crystal, system, theory, remark, isotropic hyperfine parameter a for ¹¹B [MHz], axial part b of the boron-11 hyperfine tensor (where A∥ = a + 2b) [MHz]
c-boron nitride, "N monovacancy complexed with Be replacing B, charge -1, spin 1/2, about Cs symmetry, nucleus: B with 3 N at 1.54 to 1.62 Å, 2.67 Å from the atom with the most spin, mean of 2 alike", r²SCAN on HSE06 geometries, in a test radical the isotropic part was over 25% off the all-electron value, 80.5, 7.87